First-principles data

Formula, Symmetry, Method, Result
Sc4Rh2PdZn, R-3m, r²SCAN, average Sc Bader charge 1.56 e; average Rh Bader charge -1.90 e; average Pd Bader charge -1.52 e; average Zn Bader charge -0.90 e
Mn2PtSe6, C2/m, r²SCAN+rVV10, bulk modulus B 36 GPa